DFT results

formula & symmetry & system & theory & result \\
\hline
AlTaO4 & C2/m & -1.5% uniaxial strain along [010], other dimensions held & DFT-PBE & mean distance to the nearest neighbour 1.869 Å; shortest distance from Ta to its first shell of neighbours 1.820 Å; longest distance from Ta to its first shell of neighbours 2.294 Å \\
Ta & Im-3m & +2% biaxial strain in the (001) plane, other dimensions held & DFT-PBE & mean distance to the nearest neighbour 2.913 Å; shortest distance from Ta to its first shell of neighbours 2.913 Å; longest distance from Ta to its first shell of neighbours 2.913 Å \\
PtCo$_3$SiGe & Pm & at the lattice parameters of Co$_3$NiSiGe & DFT-PBE & mean distance to the nearest neighbour 2.308 Å; mean distance from the Pt site to its 13 nearest neighbours 2.599 Å \\
Al$_2$InN$_3$ & Cmc2$_1$ & +1.5% strain along [001], no Poisson relaxation & DFT-r2SCAN & mean distance to the nearest neighbour 1.934 Å; shortest distance from In to its first shell of neighbours 2.122 Å; longest distance from In to its first shell of neighbours 2.166 Å \\